crystal	symmetry	case	method	remark	result
Au1 Ta8	I4/mmm	(110) surface, slab thickness = 13.6 Å	r²SCAN+SOC	doubtful: it includes the strain energy of another functional's geometry	γ_surf 3.02 J/m2
Cs2 K1 Li3 O12 Se3	Imm2	-	r²SCAN+D3(BJ)-ATM	-	electron effective mass m* 0.63 m_0
Co1 Pt8	I4/mmm	(100) surface, slab thickness = 16.5 Å	GGA-PBEsol	-	average DOS within approximately ±0.2 eV of the Fermi level 1.458 states/eV per atom; spin polarization near the Fermi level -26.00 %; largest local spin magnetic moment μ_spin 2.139 Bohr magnetons
Zn3SSeTe	Pm	-	r²SCAN	-	a 7.002 Å; b-axis length 4.057 Å; c-axis length 9.906 Å
C4 Nb2 Ta1 V1	R-3m	-	HLE17	-	average DOS within approximately ±0.4 eV of the Fermi level 0.487 states/eV per atom
Ag7Cu2	P-1	(100) surface, 9.6 Å film	HISS	doubtful: it includes the strain energy of another functional's geometry	γ_surf 1.05 J/m2
ScS (scandium monosulfide)	P63/mmc	(10-10) surface, slab thickness = 12.3 Å	r²SCAN	-	avg. NN distance r_NN 2.591 Å; separation of the film's two opposite outermost atomic planes 11.40 Å; shortest nearest-neighbor distance 2.552 Å
N2 O6 Zn1	Pa-3	Ge on the N site, substitution level 1/8	GGA-PBEsol	-	theoretical maximum gap around the Fermi energy 2.993 eV; theoretical energy gap between occupied and unoccupied states 0.000 eV
Sr4Mg3Ag	P4/mmm	(110) surface, 8.6 Å film	r²SCAN	-	avg. NN distance r_NN 3.442 Å; separation of the film's two opposite outermost atomic planes 6.031 Å; shortest nearest-neighbor distance 3.239 Å
Cu2 I3	Cc	Hg on the Cu site (site 2 of 2), substitution level 1/12	r²SCAN+SOC	doubtful: it includes the strain energy of another functional's geometry	substitution energy -0.33 eV
ordered Hg0.5Zn0.5O	R-3m	-	HSE	-	V/N 13.7 A^3/atom
Mg4Y5Zn	P4/mmm	(101) surface, 10.8 Å film	HSE	-	average DOS within approximately ±0.2 eV of the Fermi level 0.832 states/eV per atom